Pt<sub>5</sub>Au (space group #123) (biaxial ε<sub>∥</sub> = +1.2%, (001) plane) was studied in DFT (r2SCAN), where its strain perpendicular to the (001) plane equals -1.886 %.